Hf2ZrIr6Pt3 in C2/m
functional: HSEsol
density of electronic states g(E) within roughly 0.4 eV on either side of the Fermi level: 0.313 states/eV per atom

As2Te2Se in P2_1/m
functional: r2SCAN+D3(BJ)
remark: doubtful
density of electronic states g(E) within roughly 0.2 eV on either side of the Fermi level: 0.247 states/eV per atom